Calculated properties

Task: estimate the MS1 result for Pb2HfZrO6 (Fm-3m) (on the lattice of Pb2HfTiO6).
Answer: electron band mass 0.26 m_e

Task: estimate the LDA result for trigonal Sb$_{4}$TeSe$_{3}$Cl$_{4}$ (No. 156) (-2.4% (0001) biaxial strain, out-of-plane dimension fixed).
Answer: electron band mass 0.18 m_e

Task: estimate the rVV10 result for carbon dioxide phase III (at 1 gigapascals).
Answer: electron band mass 0.72 m_e

Task: estimate the GGA-PBEsol result for orthorhombic ordered CuIn$_{0.25}$Ga$_{0.25}$Al$_{0.5}$S$_{2}$ (No. 38) (+2% uniaxial deformation along [100], cell otherwise fixed).
Answer: electron band mass 0.15 m_e

Task: estimate the r2SCAN+D3(BJ) result for rhombohedral SbN$_{9}$ (No. 148).
Answer: electron band mass 1.26 m_e

Q: What does MGGAC give for rhombohedral Pb$_{2}$GeI$_{6}$ (No. 166)?
A: The electron band mass is 0.49 m_e.

Task: estimate the r2SCAN+D3(BJ)-ATM result for monoclinic C$_{8}$H$_{18}$N$_{2}$S$_{4}$ (No. 12).
Answer: electron band mass 1.55 m_e

Task: estimate the r2SCAN-L result for monoclinic H$_{2}$CdF$_{4}$ (No. 12).
Answer: electron band mass 0.51 m_e